Computed values

HSE06+BSE predicts that wurtzite AlN [P6_3mc] has a refractive index at 589 nm including excitonic effects of 2.226. Experimentally, it has a refractive index of 2.15 (at 413.3 nm).